Simulation summary

AM05 gives VIr3 (Pm-3m) a density of states within about 0.4 eV of the Fermi level of 0.672 states/eV per atom. r²SCAN+rVV10 gives TiMo6Co (C2/m) a density of states within about 0.4 eV of the Fermi level of 0.730 states/eV per atom, a spin polarisation near the Fermi level of 8.99 % and a largest spin moment on one atom of 1.891 μB. HSE06 hybrid DFT gives bismuth substituting for tantalum in CuAl2-type Ta2Ni (I4/mcm) (substituted fraction x = 1/16) a density of states within about 0.4 eV of the Fermi level of 0.612 states/eV per atom. r2SCAN meta-GGA gives a neutral tungsten-site vacancy in orthorhombic tantalum tungsten silicide TaWSi (Pnma) (24-atom supercell) a density of states within about 0.4 eV of the Fermi level of 0.458 states/eV per atom. HSE06 hybrid DFT predicts that a neutral silver-on-copper antisite defect in cubic Ti-Ag-Cu compound TiAgCu4 (F-43m) (24-atom supercell) has a density of states within about 0.4 eV of the Fermi level of 0.424 states/eV per atom. HISS gives orthorhombic YSc6Se7S (Pmm2) (dopants on mutually distant sites) a density of states within about 0.4 eV of the Fermi level of 0.322 states/eV per atom. rev-vdW-DF2 gives tungsten substituting for palladium (4-fold site) in trigonal Pd2Si (dipalladium silicide) (P31m) (substituted fraction x = 1/18) a density of states within about 0.4 eV of the Fermi level of 0.355 states/eV per atom. r2SCAN meta-GGA predicts that a neutral Sr vacancy (site 1 of 2) in Sr3Mg3Ga8 (C2/m) (28-atom cell) has a density of states within about 0.4 eV of the Fermi level of 0.297 states/eV per atom.